Simulation summary

Sb for Ge in the film (site 4, with 1 Ti, 3 Ge and 1 Si as neighbours) at a contact of amorphous Ti0.50(Si,Ge)0.50 on Si0.5Ge0.5, wide sample 8 by PET-MAD (a learned potential, unrelaxed) → impurity segregation energy from the bulk -1.12 eV
Ru (10-15) GB with S_i (site 1) + C_i (site 3) + S_Ru (loose site) by PET-MAD (a learned potential) → segregation energy normalized by the number of defects -1.08 eV, γ_GB 0.116 J/m2, excess free volume 0.993 Å
Σ17(530) boundary in Cu with S both inserted in cavity 1 and substituted for the large-volume Cu atom by LDA (CP2K, on a learned potential's structure) → GB resistance-area product (RA) 0.8773 fΩ m²
Σ3(112) grain boundary in Cu with C in hole 1 and C in hole 3 and its roomy atom taken out and its tight atom taken out by PET-MAD (a learned potential) → segregation energy normalized by the number of defects -0.418 eV, γ_GB 1.37 J/m2, excess free volume 1.40 Å
N diffusion step along O-Si⁴⁺-O in a-SiO2 (model A, site 2, θ(Si-O-Si) = 119°, 171°) by HSE → energy change ΔE of the diffusion jump -0.0593 eV, migration barrier height ΔE_m 2.69 eV
S in a void of the film (site 3, with 3 Ti, 1 Ge and 3 Si as neighbours) at a contact of amorphous Ti0.50(Si,Ge)0.50 on Si0.5Ge0.5, sample 10 by HSE06 with spin–orbit coupling → impurity segregation energy from the bulk -2.71 eV, shift in the Schottky barrier for electrons -0.0349 eV
Σ5 (100) twist grain boundary in Cu with a vacancy at the loose site by r2SCAN (our DFT code, on a learned potential's structure) → GB resistance-area product (RA) 0.1864 fΩ m²
C-decorated Σ17(410) boundary in Mo (interstitial position 1) by PET-MAD (a learned potential) → segregation energy normalized by the number of defects -2.04 eV, excess free volume 0.253 Å
oxygen adsorbed on Rh(111) after dosing 30 L O2 at 600 K by kinetic Monte Carlo on the mean of r2SCAN and BEEF-vdW → oxygen coverage θ_O 0.47 ML
N hop via Si(0)-Si(3+)-S (S replacing O, Si(110)/SiO2 interface, model A, entry no. 43, r(Si-Si) = 2.37 Å, θ(Si-O-Si) = 145°) at strain ε = -1.2% by PET-MAD (a learned potential) → energy change ΔE of the diffusion jump 1.78 eV, migration barrier height ΔE_m 2.51 eV
sample 3 of the contact of amorphous Ti0.50Si0.50 on silicon with Si replaced by In at plane 3, site 2 (4 Si neighbours) by PET-MAD (a learned potential, unrelaxed) → impurity segregation energy from the bulk -0.651 eV
CF2 inserting at F3Si-OSiF3 by OrbMol (a learned potential, on PBE0 structures) → energy barrier 0.662 eV, ΔE_rxn -0.584 eV